DFT results

According to r2SCAN+rVV10, orthorhombic BaEr<sub>2</sub>Se<sub>4</sub> [Pnma, #62] (600 K) has a lattice contribution to the thermal conductivity of 1.3 W m⁻¹ K⁻¹, a phonon thermal conductivity of the isotopically pure crystal of 1.3 W m⁻¹ K⁻¹, a phonon thermal conductivity κ<sub>ph</sub> in grains of size 100 nm of 1.1 W m⁻¹ K⁻¹, a lattice contribution to the thermal diffusivity of 0.90 mm²/s, a C<sub>V</sub> of 1.47 MJ/(m³ K) and a heat-capacity-weighted anharmonic linewidth (% of frequency) of 2.6.
At the DFT-r2SCAN level, K6CdO4 [P63mc] (at 300 K) shows a κ<sub>L</sub>,a of 1.5 W m⁻¹ K⁻¹, a b-axis lattice thermal conductivity of 1.5 W m⁻¹ K⁻¹ and a lattice thermal conductivity along the c axis of 1.8 W m⁻¹ K⁻¹.
At the r2SCAN+rVV10 level, CdS [P63mc] (at 300 K) shows a lattice contribution to the thermal conductivity of 9.2 W m⁻¹ K⁻¹, a phonon thermal conductivity of the isotopically pure crystal of 9.6 W m⁻¹ K⁻¹, a phonon thermal conductivity κ<sub>ph</sub> in grains of size 100 nm of 4.7 W m⁻¹ K⁻¹, a lattice contribution to the thermal diffusivity of 6.0 mm²/s, a C<sub>V</sub> of 1.53 MJ/(m³ K) and a heat-capacity-weighted anharmonic linewidth (% of frequency) of 0.91. Experiment gives CdS (phase not stated) a thermal conductivity of 16 W/(m K) (300 K, lattice part).
At the DFT-r2SCAN level, trigonal Ge<sub>3</sub>Si<sub>2</sub>O(PO<sub>4</sub>)<sub>6</sub> [P-31c, #163] (300 K) shows a lattice contribution to the thermal conductivity of 2.7 W m⁻¹ K⁻¹, a phonon thermal conductivity of the isotopically pure crystal of 2.7 W m⁻¹ K⁻¹, a phonon thermal conductivity κ<sub>ph</sub> in grains of size 100 nm of 2.1 W m⁻¹ K⁻¹, a lattice contribution to the thermal diffusivity of 1.4 mm²/s, a C<sub>V</sub> of 1.99 MJ/(m³ K) and a heat-capacity-weighted anharmonic linewidth (% of frequency) of 2.5.